At the rev-vdW-DF2 level, AlH3(N(CH3)3) adsorbed on Al/Ni-terminated NiAl(110) precovered with 2.4 dmap per nm² (1.64 nm² cell, dmap: 1-dimethylamino-2-propoxide) (remark: this method missed its lab check on clean surfaces; the layer has a lower arrangement that the search missed; the clean surface's cell may differ in width) shows a ΔE_ads relative to the clean surface (positive = weaker adsorption) of 0.21 eV.
According to optB88-vdW//rev-vdW-DF2, CH3CHI adsorbed on Ru(0001) precovered with 3.1 Me-amd per nm² (1.59 nm² cell, Me-amd: N,N'-dimethylacetamidinate) (remark: the same calculation in rev-vdW-DF2 missed its lab check on clean surfaces; the clean surface's cell may differ in width) has a ΔE_ads relative to the clean surface (positive = weaker adsorption) of 0.59 eV.
At the rev-vdW-DF2 level, adsorbed OOH on Ir(111) with preadsorbed O at 9.7 atoms/nm² (periodic surface cell of 1.03 square nanometres) (remark: this method missed its lab check on clean surfaces; the layer rearranges into a higher form than its reference, and a lower one may exist; an adsorbed state may be short-lived; the search may have missed a lower arrangement of the layer) shows a ΔE_ads relative to the clean surface (positive = weaker adsorption) of 0.42 eV.
According to r2SCAN+rVV10//rev-vdW-DF2, OH on Rh(211) with 1.7 hfac nm⁻² preadsorbed (1.78 nm² cell, hfac: hexafluoroacetylacetonate) (remark: the same calculation in rev-vdW-DF2 missed its lab check on clean surfaces; the layer has a lower arrangement that the search missed; the search may have missed a lower arrangement of the layer; the slab's lower magnetic state isn't used; the clean surface's cell may differ in width) has a ΔE_ads relative to the clean surface (positive = weaker adsorption) of 0.00 eV.
At the optB88-vdW//rev-vdW-DF2 level, adsorbed AlH(CH3)2 on the Al-terminated γ-phase TiAl(110) slab with a preadsorbed I coverage of 7.3 nm⁻² (periodic surface cell of 1.37 square nanometres) (remark: the same calculation in rev-vdW-DF2 missed its lab check on clean surfaces; the surface itself rearranges; the layer rearranges into a lower form than its reference; an adsorbed state may be short-lived; the layer has a lower arrangement that the search missed; the search may have missed a lower arrangement of the layer; may include a further rebuilding of the surface; it binds differently on the clean surface) shows a ΔE_ads relative to the clean surface (positive = weaker adsorption) of 0.36 eV.
At the optB88-vdW//rev-vdW-DF2 level, TaI5 on the CH3-modified TaSi2(10-12) slab (silicon termination, initial CH3 surface density 6.5 per nm²) (periodic surface cell of 1.53 square nanometres) (remark: the same calculation in rev-vdW-DF2 missed its lab check on clean surfaces; the surface itself rearranges; an adsorbed state may be short-lived; the clean surface was searched harder than the layer; it binds differently on the clean surface) shows a ΔE_ads relative to the clean surface (positive = weaker adsorption) of 1.43 eV.
At the r2SCAN+rVV10//rev-vdW-DF2 level, Al(CH3)3 adsorbed on the I-precovered (5.2 nm⁻²), Al/Sc-terminated Al3Sc(111) surface (periodic surface cell of 1.16 square nanometres) (remark: the same calculation in rev-vdW-DF2 missed its lab check on clean surfaces; it binds differently on the clean surface) shows a ΔE_ads relative to the clean surface (positive = weaker adsorption) of 0.50 eV.
According to r2SCAN+rVV10//rev-vdW-DF2, atomic Cl adsorbed on Co/Si-terminated CoSi(100) precovered with 1.9 (EtCp) per nm² (periodic surface cell of 1.56 square nanometres) (remark: the same calculation in rev-vdW-DF2 missed its lab check on clean surfaces; the slab's lower magnetic state isn't used; the clean surface's cell may differ in width) has a ΔE_ads relative to the clean surface (positive = weaker adsorption) of -0.07 eV.
According to rev-vdW-DF2, Mo((CH3)3CN)2Cl2 adsorbed on Mo(110) precovered with 14.3 Al per nm² (periodic surface cell of 1.75 square nanometres) (remark: this method missed its lab check on clean surfaces; an adsorbed state may be short-lived; it may split as it lands; the clean surface was searched harder than the layer) has a ΔE_ads relative to the clean surface (positive = weaker adsorption) of 2.96 eV.
According to r2SCAN+rVV10//rev-vdW-DF2, Ni(CO)4 adsorbed on Ni/Si-terminated NiSi(111) precovered with 6.9 CO per nm² (1.16 nm² cell) (remark: the same calculation in rev-vdW-DF2 missed its lab check on clean surfaces; the surface itself rearranges; an adsorbed state may be short-lived; it binds differently on the clean surface) has a ΔE_ads relative to the clean surface (positive = weaker adsorption) of 0.95 eV.
According to rev-vdW-DF2, MoBr4 on the N(CH3)2-modified Mo3Si(110) slab (silicon termination, initial N(CH3)2 surface density 3.7 per nm²) (periodic surface cell of 1.35 square nanometres) (remark: this method missed its lab check on clean surfaces; the layer rearranges into a higher form than its reference, and a lower one may exist; it may split as it lands; the search may have missed a lower arrangement of the layer) has a ΔE_ads relative to the clean surface (positive = weaker adsorption) of 1.35 eV.
At the RPBE//rev-vdW-DF2 level, SiH3SiH2SiH2 adsorbed on Ni-terminated δ-Ni2Si(100) (axes b < a < c) precovered with 22.9 Ni per nm² (periodic surface cell of 1.05 square nanometres) (remark: the same calculation in rev-vdW-DF2 missed its lab check on clean surfaces; an adsorbate has partly split) shows a ΔE_ads relative to the clean surface (positive = weaker adsorption) of 0.72 eV.